{"formula": "V9Ti2Re", "sg": "Cmmm", "xc": "r2SCAN", "N(E) within ~0.4 eV of EF [states/eV per atom]": 1.400, "G_VRH [GPa]": 35.95, "VRH Young's modulus [GPa]": 101.4, "max. Γ phonon freq. (computed cell) [1/cm]": 278.1, "enthalpy of mixing ΔH_mix from the P4/mmm end members V3Re and V3Ti [meV atom⁻¹]": -1.693, "Poisson's ratio (Hill)": 0.410}
{"formula": "Ta2TiAl9", "sg": "Fmmm", "xc": "MACE-MPA-0 (machine-learned potential)", "heat of formation [eV atom⁻¹]": -0.4}